Simulation summary

| Compound | Symmetry | System | Theory | Remark | Long-wave refractive index by DMFT |
|---|---|---|---|---|---|
| Fe2O4B | P21/c, no. 14 | u: 4.0, double counting: following, bands: pbesol, kelvin: 600, wavelength: 633 | PBEsol+DMFT at 600 K with U = 4 eV and no U on the anions, paramagnetic, at long wavelengths | with a gap that is probably too wide | 1.978 |